First-principles data

crystal & case & method & remark & result \\
\hline
wurtzite-phase Al0.67Sc0.33N(0001) layer between two molybdenum (110) contacts held at the same potential & 8 cation planes thick, ordered alloy with zigzag chains of the rarer cation, bcc Mo strained to fit the film, single domain, with Ti in place of the metal of the electrode's first plane at its top interface & LDA on r2SCAN+rVV10 geometries & not checked against measurements; an interface reacted & ferroelectric modulation of the two-interface mean electron barrier (P↑ minus P↓) -0.05 eV \\
interstitial C in the subsurface of Al-terminated NiAl(100) & 1.5 C atoms/nm², most stable site up to 2.15 Å deep & rev-vdW-DF2 & this method missed its lab check on pure metals; a host atom moved far off its site; metastable, as a structure with a displaced host atom lies lower & energy relative to adsorbed C 2.04 eV \\